DFT results

According to DFT (PBEsol), Ba1 Cu1 Fe1 O5 Y1 in P4mm has an enthalpy of formation of -2.19 eV per atom. At the r2SCAN meta-GGA level, Ag1 Pt1 Zr2 in P4/mmm shows a mean density of states in a window of roughly ±0.2 eV centred on EF of 0.937 states/eV per atom and a Fermi velocity averaged over the Fermi surface of 3.951 10⁵ m/s.